Task: estimate the r2SCAN on HSE06 geometries result for a vacancy of Y in cubic Y2O3 in Ia-3 (charge +1, spin 1, on the Y site with 6 O at a mean 2.28 Å, about C1 symmetry, nucleus: Y with 6 O at 2.17 to 2.40 Å, 2.4 Å from the atom with the most spin) (remark: the state is in doubt; the isotropic part lacks core polarization).
Answer: ⁸⁹Y Fermi contact coupling a_iso 2.00 MHz and ⁸⁹Y dipolar hyperfine coupling constant T (A∥ = A_iso + 2T) -0.32 MHz